Simulation summary

We ran PET-MAD-S 1.6 (machine-learned potential) on LaIrAl6 in P4/mmm (remark: without LO-TO splitting) and found that its highest phonon wavenumber at q = 0 (without LO–TO splitting) is 427 1/cm.